DFT results

Q: What does GGA-PBEsol give for Na at the Zr position (Na(Zr)) in InFe2Zr2 (space group P4/mbm) (1 in 12)?
A: The substitution energy E_sub is 2.83 eV.

Task: estimate the HSEsol result for the (010) surface of Hf6CoPd2 (space group Amm2) (20.6 Å film).
Answer: theoretical energy band gap 0.00 eV

Q: What does HSE give for a (10-10)-oriented surface of GaRh3Sc2 (space group P-3m1) (3.8 Å film) (remark: doubtful: it includes the strain energy of another functional's geometry)?
A: The specific surface energy is 2.00 J m-2.

Task: estimate the r²SCAN+SOC result for Au substituting for In in corundum-type In2O3 (space group R-3c) (25% Au) (remark: doubtful).
Answer: theoretical widest DOS gap near the Fermi level EF 0.576 eV
In experiments on undoped In2O3 (corundum (α), R-3c), the optical gap is 3.7 eV.

Task: estimate the r²SCAN result for ordered In0.125Ga0.875 (space group I4/mmm).
Answer: mean atomic volume 19.1 A^3/atom

Q: What does GGA-PBEsol give for CoPt3Cu8Al2 (space group Pm)?
A: The net magnetic moment μ is 0.13 μ_B/atom.

Task: estimate the SevenNet-0 (machine-learned potential) result for NiCu5Sc2Ge (space group Cm).
Answer: speed of sound (shear waves, polycrystal) 2.004 km/s and elastic-constant Debye temperature TD 277.1 K

Task: estimate the r²SCAN result for Pb at the Co position (Pb(Co)) in fct PtCo (1 in 16) (remark: doubtful: it includes the strain energy of another functional's geometry).
Answer: substitution energy E_sub 1.06 eV

Task: estimate the HSE06+D3(BJ) result for Ge at the As position (Ge(As)) (5-fold site) in arsenious sulfide (space group Pnma) (12.5% Ge).
Answer: theoretical widest DOS gap near the Fermi level EF 0.667 eV and theoretical ε(lowest unoccupied) − ε(highest occupied) 0.000 eV
Experimentally, undoped As2S3 (amorphous) has a band gap of 2.4 eV.

Q: What does DD-RSH-CAM give for germanium disulphide (space group I-42d)?
A: The theoretical widest DOS gap near the Fermi level EF is 4.347 eV and the theoretical ε(lowest unoccupied) − ε(highest occupied) is 4.347 eV.
When GeS2 (amorphous, glass) is measured, the optical gap is 3.2 eV (approximate).

Q: What does GW (G0W0@r²SCAN) give for SnPbMgSe3 (space group P3m1)?
A: The theoretical widest DOS gap near the Fermi level EF is 0.324 eV and the theoretical ε(lowest unoccupied) − ε(highest occupied) is 0.324 eV.

Q: What does GAM give for Ru at the Ga position (Ru(Ga)) in Al2GaInP4 (space group Pmm2) (1 in 4) (remark: doubtful: it includes the strain energy of another functional's geometry)?
A: The substitution energy E_sub is 2.18 eV.

Q: What does r²SCAN give for HgMg3SSe3 (space group Pm) (remark: doubtful: it includes the strain energy of another functional's geometry)?
A: The enthalpy of formation is -1.20 eV per atom.

Task: estimate the r²SCAN result for Y at the La position (Y(La)) in Rh2LaP2 (space group Cmme) (1 in 6).
Answer: cell parameter a 5.919 angstrom, unit cell dimension b 5.922 angstrom, c 9.577 angstrom, ⟨dNN⟩ (dopant site, 17-fold coordination) 3.173 angstrom and relative change in volume per atom -1.027 %

Q: What does HSE give for a (10-10)-oriented surface of Sn2AgPd (space group P-3m1) (10.8 Å film)?
A: The theoretical energy band gap is 0.00 eV.

Task: estimate the SevenNet-l3i5 (machine-learned potential) result for Cu4NiIr (space group P4/mmm).
Answer: K0 178 GPa